gaseous S(OMe)2, name: dimethoxosulfur / binary-encounter-Bethe (BEB) theory on G0W0 levels//ωB97X-D3(BJ) (remark: not checked against measurements) / electron energy at the peak of the ionization cross section 79 eV
gaseous MgS, name: magnesium monosulfide / binary-encounter-Bethe (BEB) theory on G0W0 levels//ωB97X-D3(BJ) (remark: not checked against measurements) / electron energy at the peak of the ionization cross section 42 eV
gaseous C2F3Cl, name: chlorotrifluoroethylene / binary-encounter-Bethe (BEB) theory on G0W0 levels//ωB97X-D3(BJ) (remark: not checked against measurements) / electron energy at the peak of the ionization cross section 97 eV